Q: What does r2SCAN meta-GGA give for MnBe₃ in #194?
A: The bulk modulus is 120 GPa.

Task: estimate the r2SCAN meta-GGA result for LiCrVF₆ in #163.
Answer: volume 10.8 Å³ per atom